DFT results

Task: estimate the RPBE//r²SCAN+rVV10 result for the etch step O3(g) → O (on 1 S) + O2 (near the surface, with no covalent bond to it) (O3 breaking its O-O bond) on 1L MoS₂ (1.40 nm² surface cell) (remark: not checked against measurements; a spin crossing wasn't calculated; its electronic state is in doubt).
Answer: reverse activation barrier, E_a,rev 2.50 eV

Task: estimate the RPBE//r²SCAN+rVV10 result for the etch step (*O)SiF3 + HCl(g) → *OH + SiClF3(g) (HCl breaking the last Si-O back bond; once the site has reacted with 2 HF; the site also has a dative bond to *NH2) on amorphous Si₂N₂O terminated with 1.7 NH₂, 3.4 OH and 3.4 NH groups per nm² (at the Si coordinated before reaction to three F (1.64, 1.64, 1.67 Å), one N (1.75 Å) and one O (1.77 Å), the 1.77 Å bond breaking, 1.18 nm² cell) (remark: r2SCAN+rVV10 missed its lab check on barriers; a higher saddle may lie on the way; its edge-sharing tetrahedra may be unusually reactive; one patch of a glass that a learned potential made; one site of one small amorphous model; the by-product is still bonded; the reference surface relaxed to a lower form; the surface is metastable, as it has a lower form).
Answer: energy barrier for the back reaction from the adsorbed product complex 2.10 eV

Task: estimate the RPBE//r²SCAN+rVV10 result for the etch step *TiI + *I → TiI2(g) (the Ti is an adatom, and takes I from the terrace) on Ti(0001) with 3.4×10¹⁴ cm⁻² I adsorbed on the terrace (1.19 nm² surface cell) (remark: not checked against measurements; its electronic state is in doubt; r2SCAN+rVV10's magnetism here may be an artefact; the product is barely a minimum; the saddle may be that of another motion).
Answer: energy barrier of the back reaction from the adsorbed products 0.09 eV

Q: What does HSE06-D3(BJ)//r²SCAN+rVV10 give for the reaction Sb(CH3)3(g) → Sb(CH3)2* + CH3* (dissociative adsorption) at two atoms of one trimer (bare As and bare As) on GaAs (111)B (clean, 2x2 reconstruction) (1.66 nm² surface cell) (remark: r2SCAN+rVV10 missed its lab check on barriers; a lower path may exist; other bonds change too)?
A: The barrier for the reverse reaction is 1.72 eV.

Q: What does RPBE give for an intact Si–Si bond near the interface between SiO₂ and relaxed Si₀.₂₅Ge₀.₇₅(001) (0.7 Å into the Si0.25Ge0.75 from interface 2, total charge 0, reaction: Si-Si + H2O → Si-OH + H-Si) (remark: one path at one site in one model; the bonds that change differ from those named; not checked against measurements)?
A: The reverse energy barrier is 1.36 eV.

Task: estimate the r²SCAN+rVV10 result for the etch step *Ga + *OH + HF(g) + H2O(g) → *Ga-F + H2O(g) + H2O(g) (HF turning OH into H2O, with H2O as the proton's relay) on hydroxylated β-Ga₂O₃(010) with 5.8 μ1-OH and 5.8 μ-OH per nm² (1.37 nm² surface cell) (remark: not checked against measurements; a barrierless path may exist; a higher saddle may lie on the way; the saddle covers only a later part of the step; the saddle covers only part of the step).
Answer: energy barrier for the back reaction from the adsorbed product complex 0.14 eV

Task: estimate the HSE06-D3(BJ)//r²SCAN+rVV10 result for the reaction Mg (adatom) + Al (top layer) → Mg (top layer) + Al (adatom) (an adatom's exchange into the top layer) on bare AlAs(110) surface (1.36 nm² surface cell) (remark: not checked against measurements).
Answer: barrier for the reverse reaction 1.46 eV

Task: estimate the hybrid DFT (HSE06) result for Si• with Ge, O and Si back bonds near the interface of HfO₂/SiO₂ on Si₀.₇₅Ge₀.₂₅(001) coherently strained to Si (0.6 Å into the Si0.75Ge0.25 from interface 1, the upper (001) face of Si0.75Ge0.25 against SiO2, total charge 0, reaction: Si• + H2O → Si-OH + H) (remark: one path at one site in one model; the released atom ends up bonded, not free; an end point may not be fully relaxed; the path dips below its end; the products have a lower arrangement; not checked against measurements).
Answer: reverse energy barrier 0.60 eV